At the HISS level, an In dangling bond with two As and one O back bonds near the interface between Al<sub>2</sub>O<sub>3</sub> and In-terminated InAs(001) (0.7 Å into the InAs from interface 2, the lower cation-terminated (001) face of InAs against Al2O3, total charge 0, reaction: In• + H2O → In-OH + H) (remark: one path at one site in one model; the released atom ends up bonded, not free; an end point may not be fully relaxed; not checked against measurements) shows a relative energy of the transition state (zero: separated neutral dangling bond and H<sub>2</sub>O gas molecule) of 1.91 eV.